Simulation summary

In$_2$Ga$_2$P$_3$Bi [Cm, no. 8], substitutional Sn impurity at the In site (next to 4 P), 12.5% Sn | revPBE | density of states within about 0.4 eV of the Fermi energy: 0.154 states/eV per atom
ordered Sn$_{0.3}$Ge$_{0.7}$ [Cm, no. 8] | PBE | density of states within about 0.4 eV of the Fermi energy: 0.106 states/eV per atom
NiAgCu2 [P21/m], Li substituting for Cu (next to 9 Cu and 3 Ni), 25% Li | PBE | density of states within about 0.4 eV of the Fermi energy: 0.571 states/eV per atom
GeSSe [P-3m1, no. 164] | LDA | density of states within about 0.4 eV of the Fermi energy: 0.227 states/eV per atom
ordered Ta$_{0.6}$Nb$_{0.4}$C [C2/m, no. 12] | LDA | density of states within about 0.4 eV of the Fermi energy: 0.331 states/eV per atom
VMoSSe3 [P3m1, trigonal], phosphorus on the selenium site (P_Se) (site 1 of 3), under -1% of biaxial strain in the (0001) plane, 8.33% P | rev-vdW-DF2 | density of states within about 0.4 eV of the Fermi energy: 0.498 states/eV per atom | spin polarization P close to the Fermi level: -16.84 % | total spin magnetic moment of the cell: 2.972 μ_B | largest local spin magnetic moment μ$_{spin}$: 0.710 μ_B
TiTa$_2$Hf$_2$Se$_{10}$ [P3m1, no. 156], neutral Se vacancy (site 9 of 10), 45-atom cell | rev-vdW-DF2 | density of states within about 0.4 eV of the Fermi energy: 0.346 states/eV per atom
WHfO$_4$ [P4/mmm, no. 123], substitutional La impurity at the Hf site, 1 in 4 | r2SCAN | density of states within about 0.4 eV of the Fermi energy: 0.488 states/eV per atom